DFT results

LDA predicts that the Ruddlesden–Popper (RP) compound Sr<sub>3</sub>Zr<sub>2</sub>O<sub>7</sub> ((001) film at +2% biaxial strain, space group Cmc21) (remark: not checked against measurements) has a strain energy referenced to the fully relaxed, stress-free cell of 96.4 meV per formula unit and an avg. in-plane stress (tensile +, compressive −) of 4.5 GPa.